Simulation summary

- MgSe$_{4}$Zn$_{3}$ [P$\bar{4}$3m, no. 215], Au$_\text{i}$, an ordered alloy: HSE06 shortest Au–Se bond length, q = +1 2.40 Å, shortest Au–Zn bond length, q = -1 2.70 Å